According to PBEsol, the band of the symmetric C-H stretch of CH3 bonded to N (4 modes per cell) at the reacting site after the step N-H* + Hf(NMe2)4 → N-Hf(NMe2)3* + HNMe2 on β-phase Si3N4 (0001) surface with areal densities of 6.0 NH2/nm² and 6.0 NH/nm² (1.5 nm² supercell) (remark: the product may have lower forms) has a mean length of the stretching bonds of 1.114 Å.

At the PBEsol level, the band of the Si-O stretch of OH bonded to Si (4 modes per cell) on Si(100)-(2×1):H,OH (one of each per dimer, OH at the same end of every dimer in a row) (1.2 nm² supercell) shows a mean length of the stretching bonds of 1.677 Å.

At the PBEsol level, the band of the antisymmetric N-C stretch of CH3 bonded to N (mixed with the skeletal bend at Al bonded to N and three O; one mode per cell) at the reacting site after the step SiMe3(NMe2) → SiMe3* + NMe2* on clean α-Al2O3(0001) surface (1.4 nm² supercell) (remark: the product may have lower forms) shows a mean length of the stretching bonds of 1.441 Å.

According to rev-vdW-DF2, the band of the symmetric Ge-H stretch of GeH3 bonded to Ge (one mode per cell) at the reacting site before the step GeH3* → GeH* + H2(g) (at the two atoms of one dimer (Ge-GeH3 and Ge-H)) on H/Ge(001)-(2×1) (fully covered apart from the reacting sites) (2.6 nm² supercell) has a mean length of the stretching bonds of 1.542 Å.

According to rev-vdW-DF2, the band of the O-H stretch of OH bonded to Hf (one mode per cell) at the reacting site before the step OH* + aniline → NHPh* + H2O on (-111) facet of monoclinic HfO2 hydroxylated to 2.3 terminal and 2.3 bridging OH sites per nm² (1.3 nm² supercell) has a mean length of the stretching bonds of 0.972 Å.

According to rev-vdW-DF2, the band of the antisymmetric Si-O stretch of OH bonded to Si (mixed with the motion of the slab's own bonds; one mode per cell) on a-SiO2 with OSi(CH3)3 and OH surface densities of 2.1 and 2.1 nm⁻² (1.5 nm² supercell) (remark: one small patch, and a learned potential made the glass) has a mean length of the stretching bonds of 1.613 Å.

According to PBEsol, the band of the symmetric C-H stretch of CH3 bonded to Al and Si (one mode per cell) at the reacting site after the step SiMe3(NMe2) → SiMe3* + NMe2* on bare AlN(10-10) (0.9 nm² cell) (remark: the product may have lower forms) has a mean length of the stretching bonds of 1.115 Å.

According to PBEsol, the band of the O-H stretch of OH bonded to Ga (6 modes per cell) on OH/H-terminated GaAs(110) (one OH on each surface Ga, one H on each surface As) (1.4 nm² supercell) has a mean length of the stretching bonds of 0.974 Å.

According to rev-vdW-DF2, the band of the O-H stretch of OH bonded to three Ru (one mode per cell) at the reacting site after the step H2O → OH* + H* (H2O dissociates at a bond to H) on bare Ru(0001) (1.0 nm² cell) (remark: the product may have lower forms) has a mean length of the stretching bonds of 0.975 Å.

At the rev-vdW-DF2 level, the band of the Zn-O stretch of O bonded to Mo and Zn (mixed with the skeletal bend at Mo bonded to Cl and four O; one mode per cell) at the reacting site after the step O-H* + MoO2Cl2 → O-MoO2Cl* + HCl on hydroxylated wurtzite ZnO(0001), with 5.6 bridging OH per nm² (1.1 nm² cell) (remark: the slab has an unscreened polarization field; the product may have lower forms) shows a mean length of the stretching bonds of 1.992 Å.

According to PBEsol, the band of the antisymmetric N-H stretch of weakly hydrogen-bonded NH2 bonded to Ga (the lower in wavenumber of 2 such; 3 modes per cell) on GaN(0001), with NH2 on three in four of the top Ga atoms and NH3 on the rest (1.0 nm² cell) (remark: the slab has an unscreened polarization field) has a mean length of the stretching bonds of 1.030 Å.

At the r2SCAN+rVV10 level, the band of the antisymmetric C-H stretch of CH2 bonded to C and S (mixed with the antisymmetric C-H stretch of CH3 bonded to C; one mode per cell) at the reacting site after the step EtSH → SEt* + H* (EtSH dissociates at a bond to H) on bare Co(0001) (0.8 nm² cell) (remark: the product may have lower forms) shows a mean length of the stretching bonds of 1.092 Å, a Cartesian force constant between the bond's two atoms (along the bond) of 30.6 eV/Å² and a share of the named motion in the band of 76 %.

According to PBEsol, the band of the antisymmetric Ga-F stretch of F bonded to two Ga (mixed with the skeletal bend at Ga bonded to two F and three O; 4 modes per cell) on fluorinated β-Ga2O3(010), with 2.9 terminal F and 8.7 bridging F per nm² (1.4 nm² supercell) has a mean length of the stretching bonds of 1.854 Å.